Q: What does PBE0-D3(BJ)/SMD//B3LYP-D4 give for the aqueous cleavage of the Si-C bond of Si(CH3)2(OH)-CH3 (a cluster model of a low-k organosilicate) by acid hydrolysis with H3O⁺ (3 further explicit waters, etchant at 1 mol/L, an alternative to the lowest path found, direct path with no adduct) (remark: this method missed its lab check; probably too high, as the hydronium must stay beside the bond)?
A: The Gibbs energy barrier at 25 °C (largest rise from the reactants or any minimum reached first) is 155.6 kJ/mol.